{"formula": "beta-CuCl", "experiment": "CuCl (F-43m): band gap = 3.4 eV (direct)", "xc": "HSE06", "computed minimum direct energy gap [eV]": 2.46}
{"formula": "CuCs2F5", "sg": "I4/mmm, No. 139", "xc": "PBE", "total magnetic moment per atom [μ_B/atom]": 0.12}
{"formula": "MnTlF3", "sg": "Pm-3m, No. 221", "xc": "r2SCAN+U", "degree of spin polarisation of a current flowing in the best direction [%]": 0.0, "maximum altermagnetic spin splitting [eV]": 0.00, "average altermagnetic spin splitting [eV]": 0.000}
{"formula": "PdFeKF6", "sg": "Imma, No. 74", "xc": "r2SCAN+U", "calculated density [g/cm³]": 3.62}
{"formula": "Li10Cr2N7", "sg": "R-3", "xc": "r²SCAN", "total magnetic moment per atom [μ_B/atom]": 0.05}
{"formula": "MnBr2", "sg": "I-42d", "experiment": "MnBr2 (P-3m1): formation enthalpy = -92 kcal/mol (298 K, from Mn(s) and liquid Br2, evaluated from literature data)", "xc": "r2SCAN+rVV10", "formation energy [eV/atom]": -1.15}
{"formula": "(H3O)Na3(SO4)2·H2O", "sg": "P1, No. 1", "xc": "r²SCAN", "mean atomic volume [Å3/atom]": 10.8}
{"formula": "Rb2NaScF6", "sg": "Fm-3m", "xc": "r²SCAN", "formation energy [eV/atom]": -3.59}
{"formula": "Bi2O3", "sg": "P-3m1, No. 164", "experiment": "Bi2O3 (P21/c): formation enthalpy = -577 kJ/mol (298 K)", "xc": "PBE", "formation energy [eV/atom]": -1.11}
{"formula": "Lu6Ni2Sn", "sg": "Immm", "xc": "r²SCAN", "calculated density [g/cm³]": 10.17, "cohesive energy [eV/atom]": 4.71, "D(EF) [per eV per atom]": 0.64}
{"formula": "Y3LaP4", "sg": "R-3m, No. 166", "xc": "r2SCAN+rVV10", "total magnetic moment per atom [μ_B/atom]": 0.00}
{"formula": "CrAuSe2", "sg": "R3m, No. 160", "xc": "r2SCAN+rVV10", "total magnetic moment per atom [μ_B/atom]": 0.00}